Computed values

Ge wet-etch step modeled by Ge-Ge cleavage of the GeHF₂-GeH₃ cluster with F⁻(aq), 3 further explicit waters, etchant at 1 mol/L, associative path by PBE0-D3(BJ)/SMD//B3LYP-D4 (remark: this method missed its lab check; B3LYP-D4 and ωB97M-V disagree, so the saddle may be misplaced; ωB97M-V's barriers for Ge and SiGe are far above those from measured etch rates) => ΔG‡(25 °C, largest rise from reactants or any earlier minimum) 130.5 kJ mol⁻¹, log10 of the Eyring rate constant per bond (s⁻¹) at 25 °C and 1 M etchant -10.1
aqueous cleavage of the B-O bond of [B(OH)3-OH]⁻ by H2O2 (keeping its O-O bond), 3 further explicit waters, etchant at 1 mol/L, dissociative path by r2SCAN-D4/SMD//B3LYP-D4 (remark: this method missed its lab check) => ΔG‡(25 °C, largest rise from reactants or any earlier minimum) 38.2 kJ mol⁻¹, log10 of the Eyring rate constant per bond (s⁻¹) at 25 °C and 1 M etchant 6.1
oxidative attack of H₂O₂ on the Si–Sn bond of the SiH₂(OH)–SnH₃ cluster model of SiGeSn in water, 3 further explicit waters, etchant at 1 mol/L, multistep oxidation by ωB97M-V/SMD//B3LYP-D4 (remark: this method missed its lab check; a lower path may exist) => ΔG‡(25 °C, largest rise from reactants or any earlier minimum) 82.4 kJ mol⁻¹, log10 of the Eyring rate constant per bond (s⁻¹) at 25 °C and 1 M etchant -1.7, log_10 of the per-bond second-order Eyring rate constant (M⁻¹ s⁻¹) at 25 °C in the dilute limit -1.7
the aqueous cleavage of the Ge-Si bond of Ge(GeH3)(SiH3)(OH)-SiH3 (a cluster model of SiGe) by OH⁻, 3 further explicit waters, etchant at 1 mol/L, associative path by r2SCAN-D4/SMD//B3LYP-D4 (remark: this method missed its lab check; ωB97M-V's barriers for Ge and SiGe are far above those from measured etch rates) => ΔG‡(25 °C, largest rise from reactants or any earlier minimum) 82.7 kJ mol⁻¹, log10 of the Eyring rate constant per bond (s⁻¹) at 25 °C and 1 M etchant -1.7
H₃PO₄-induced Si–O bond rupture in the HSQ model compound SiH(OSiH₃)₂–OSiH₃ in aqueous media, 3 further explicit waters, etchant at 1 mol/L, associative path by LC-ωPBE-D3(BJ)/SMD//B3LYP-D4 (remark: this method missed its lab check) => ΔG‡(25 °C, largest rise from reactants or any earlier minimum) 77.6 kJ mol⁻¹, log10 of the Eyring rate constant per bond (s⁻¹) at 25 °C and 1 M etchant -0.8
aqueous cleavage of the Si-C bond of SiF-CH2 at a corner of the cage Si4(CH2)6, whose other corners bear H (a cluster model of SiC) by HF, 3 further explicit waters, etchant at 1 mol/L, associative path by r2SCAN-D4/SMD//B3LYP-D4 (remark: this method missed its lab check) => ΔG‡(25 °C, largest rise from reactants or any earlier minimum) 160.9 kJ mol⁻¹, log10 of the Eyring rate constant per bond (s⁻¹) at 25 °C and 1 M etchant -15.4
rupture of the B–O bond of BF₂-OSi(OH)₃ (a molecular model of borosilicate glass) by the OH⁻ anion in water, 3 further explicit waters, etchant at 1 mol/L, associative path by DLPNO-CCSD(T)/CBS//B3LYP-D4 plus ωB97M-V/SMD solvation (remark: this method missed its lab check; rough, as its top isn't a saddle) => ΔG‡(25 °C, largest rise from reactants or any earlier minimum) 94.2 kJ mol⁻¹, log10 of the Eyring rate constant per bond (s⁻¹) at 25 °C and 1 M etchant -3.7
HF₂⁻ attack on a Hf(OH)₃-OHf(OH)₃ cluster representing HfO₂ with Hf–O bond rupture in aqueous medium, 3 further explicit waters, etchant at 1 mol/L, an alternative to the lowest path found, a path on which the metal first binds the new group by LC-ωPBE-D3(BJ)/SMD//B3LYP-D4 (remark: this method missed its lab check; the metal has fewer neighbors than in many solids, so may react far more easily than its film; the metal may hold too few waters; ωB97M-V's barriers on metals are below measured ones; forms with a further bridge, which can be much lower, were left out) => ΔG‡(25 °C, largest rise from reactants or any earlier minimum) 51.2 kJ mol⁻¹
cleavage of the Zn–O bond in the Zn(OH)(H₂O)₂–OIn(OH)₂(H₂O) cluster (a model of In, Ga, Zn or Sn oxide, e.g. IGZO or ITO) by aqueous OH⁻, 3 further explicit waters, etchant at 1 mol/L, hydrolysis by LC-ωPBE-D3(BJ)/SMD//B3LYP-D4 (remark: this method missed its lab check; the metal has fewer neighbors than in many solids, so may react far more easily than its film; the metal may hold too few waters; ωB97M-V's barriers on metals are below measured ones; forms with a further bridge, which can be much lower, were left out) => ΔG‡(25 °C, largest rise from reactants or any earlier minimum) 48.7 kJ mol⁻¹, log10 of the Eyring rate constant per bond (s⁻¹) at 25 °C and 1 M etchant 4.3
Si-H scission by H2O (aq., Si(SiH₃)(SnH₃)(OH)-H cluster for SiGeSn), 3 further explicit waters, in pure water, an alternative to the lowest path found, associative path by ωB97M-V/C-PCM//B3LYP-D4 (remark: this method missed its lab check; a structure keeps a stray imaginary mode) => ΔG‡(25 °C, largest rise from reactants or any earlier minimum) 121.0 kJ mol⁻¹
acid hydrolysis of the Si–N bond in SiH(NH₂)₂-NHSiH₃ (a cluster model of H-rich nitride or polysilazane) by H₃O⁺ in aqueous solution, 3 further explicit waters, etchant at 1 mol/L, associative path by DLPNO-CCSD(T)/CBS//B3LYP-D4 plus ωB97M-V/SMD solvation (remark: this method missed its lab check; probably overstates the barrier, as another protonated group would leave first; another path, with a much lower barrier, may be taken instead; ωB97M-V's Si-N barriers are far below those from measured etch rates) => ΔG‡(25 °C, largest rise from reactants or any earlier minimum) 68.1 kJ mol⁻¹, log10 of the Eyring rate constant per bond (s⁻¹) at 25 °C and 1 M etchant 0.9
aqueous Si-N bond scission in Si(NH₂)₂(OH)-NHSiH₃ (a cluster representing silicon nitride) by HF in the presence of H₃O⁺, 3 further explicit waters, etchant at 1 mol/L, its parts already together, an alternative to the lowest path found, associative path by PBE0-D3(BJ)/SMD//B3LYP-D4 (remark: this method missed its lab check; ωB97M-V's Si-N barriers are far below those from measured etch rates) => ΔG‡(25 °C, largest rise from reactants or any earlier minimum) 43.2 kJ mol⁻¹